First-principles data

Task: estimate the DFT (r2SCAN) result for Hf substituting for Al in AlSb in F-43m (1 in 27) (remark: doubtful).
Answer: substitution energy 1.7 eV

Q: What does PET-MAD-S 1.6 (machine-learned potential) give for B substituting for C (next to 4 W) in W2TiSiC4 in P3m1 (1 in 16)?
A: The substitution energy is 0.7 eV.

Task: estimate the DFT-PBEsol result for S replacing Sb (SSb) in zincblende indium antimonide in F-43m (1 in every 16 substituted).
Answer: substitution energy -0.4 eV

Q: What does r²SCAN-L give for Bi replacing Pt (BiPt) in moncheite (platinum ditelluride) (1 in every 9 substituted) (remark: doubtful: it includes the strain energy of another functional's geometry)?
A: The substitution energy is 1.6 eV.

Q: What does r²SCAN+D3(BJ) give for In replacing B (InB) (next to 1 F and 3 O) in BiB$_{2}$O$_{4}$F in P3$_{2}$ (1 in every 6 substituted)?
A: The substitution energy is 3.5 eV.

Task: estimate the DFT (r2SCAN) result for Tl substituting for Sn in rock-salt SnSe in Fm-3m (1 in 16) (remark: doubtful).
Answer: substitution energy -0.2 eV

Task: estimate the PET-OMat-S+D3(BJ) (machine-learned potential) result for Cl replacing S (ClS) (next to 3 Hf) in HfSn$_{2}$S$_{2}$Se$_{4}$ in P3m1 (1 in every 8 substituted).
Answer: substitution energy -0.2 eV

Q: What does MACE-MPA-0 (machine-learned potential) give for Mn replacing Cu (MnCu) in CuAl$_{5}$ in P-3m1 (1 in every 4 substituted)?
A: The substitution energy is 0.0 eV.

Q: What does DFT-PBEsol give for P replacing B (PB) in AlB2-type tantalum diboride (1 in every 16 substituted)?
A: The substitution energy is 3.8 eV.

Q: What does hybrid DFT (HSE06) give for Se substituting for P in BaSrPd2P2 in P-3m1 (1 in 8) (remark: doubtful)?
A: The substitution energy is -1.1 eV.

Task: estimate the SOGGA result for Ta replacing Cr (TaCr) in A15 trichromium silicide (1 in every 24 substituted) (remark: doubtful: it includes the strain energy of another functional's geometry).
Answer: substitution energy 0.7 eV

Task: estimate the hybrid DFT (HSE06) result for Ti replacing Zr (TiZr) in Zr$_{2}$AgSe$_{4}$ in I4$_{1}$/amd (1 in every 8 substituted).
Answer: substitution energy 0.2 eV

Q: What does DFT-PBEsol give for Si replacing Al (SiAl) in GaAlS$_{2}$Se in Cm (1 in every 6 substituted)?
A: The substitution energy is 2.6 eV.

Task: estimate the PET-OMat-S (machine-learned potential) result for Si replacing Al (SiAl) (3-fold site) in RhAl$_{3}$ in P6$_{3}$/mmc (1 in every 24 substituted).
Answer: substitution energy 0.8 eV

Q: What does vdW-DF2 give for Ti replacing Sc (TiSc) (next to 5 Cl and 1 Co) in Sc$_{7}$CoCl$_{12}$ in R-3 (1 in every 14 substituted) (remark: doubtful: it includes the strain energy of another functional's geometry)?
A: The substitution energy is 1.2 eV.

Q: What does DFT-PBEsol give for Au replacing Ru (AuRu) (site 5 of 5) in RuIr in Cm (1 in every 15 substituted)?
A: The substitution energy is 1.5 eV.